{"compound": "RhCl3 adsorbed on Al/Rh-terminated RhAl(110) precovered with 5.9 Cl per nm²", "system": "1.01 nm² cell", "method": "rev-vdW-DF2", "remark": "an adsorbed state may be short-lived", "shortest Rh–Al bond length between adsorbate and surface [Å]": 2.41, "shortest adsorbate-surface Rh-Rh bond length [Å]": 2.83, "shortest Cl–Rh bond length between adsorbate and surface [Å]": 2.44, "shortest Cl–Al bond length between adsorbate and surface [Å]": 2.68, "longest Rh-Cl bond length in the adsorbate [Å]": 2.47}